DFT results

We ran scalar-relativistic MP2 on a neutral Mn atom interacting with a neutral I atom in vacuum (most stable electronic state found within the spin-unrestricted approach) (remark: unlike r2SCAN's) and found that its net number of unpaired electrons at 1 Å is 0.00 and its net number of unpaired electrons at 1.2 Å is 2. When a neutral Si atom interacting with a neutral Xe atom in vacuum (most stable electronic state found within the spin-unrestricted approach) is calculated with scalar-relativistic Hartree-Fock (remark: unlike r2SCAN's), the net number of unpaired electrons at 0.45 Å is 4. When a neutral V atom interacting with a neutral Ga atom in vacuum (most stable electronic state found within the spin-unrestricted approach) is calculated with scalar-relativistic r2SCAN, the net number of unpaired electrons at 1.2 Å is 2, the net number of unpaired electrons at 1.3 Å is 2, the net number of unpaired electrons at 1.4 Å is 2, the net number of unpaired electrons at 1.5 Å is 2, the net number of unpaired electrons at 1.6 Å is 6 and the net number of unpaired electrons at 1.8 Å is 6. We ran scalar-relativistic r2SCAN on a neutral Be atom interacting with a neutral Ge atom in vacuum (most stable electronic state found within the spin-unrestricted approach) and found that its net number of unpaired electrons at 0.8 Å is 0.00, its net number of unpaired electrons at 0.9 Å is 0.00, its net number of unpaired electrons at 1 Å is 0.00, its net number of unpaired electrons at 1.1 Å is 2, its net number of unpaired electrons at 1.2 Å is 2 and its net number of unpaired electrons at 1.3 Å is 2.